According to LDA (VWN), trigonal Ge2SbGaTe5 (P3m1) (under biaxial strain of +2.4% in the (0001) plane) (remark: doubtful: the k-mesh, or the interpolation on it, may be too coarse) has an electronic density of states near the Fermi level (within about 0.2 eV) of 0.241 states/eV per atom.

At the PBEsol level, Ba6In2NF (Fm-3m) (-1.2% uniaxial strain along [001]) shows an electronic density of states near the Fermi level (within about 0.2 eV) of 0.905 states/eV per atom, an E_strained − E_unstrained of 0.524 meV per atom and an axial stress under uniaxial loading (tensile positive) of -0.438 GPa.

According to PBEsol, cubic iron palladium (Pm-3m) (remark: not the ground state) has an electronic density of states near the Fermi level (within about 0.2 eV) of 1.457 states/eV per atom, an average electron speed at the Fermi level of 2.797 10⁵ m/s, a spin polarization P close to the Fermi level of -84.25 %, an elastic stiffness c11 of 130.2 GPa, an elastic stiffness c12 of 210.6 GPa and an elastic stiffness c44 of 84.89 GPa.

According to PBE+D3(BJ), VSnSe4 (P2/m) has an electronic density of states near the Fermi level (within about 0.2 eV) of 0.558 states/eV per atom, a spin polarization P close to the Fermi level of 48.08 % and a maximum spin magnetic moment on a single atom of 0.931 Bohr magnetons.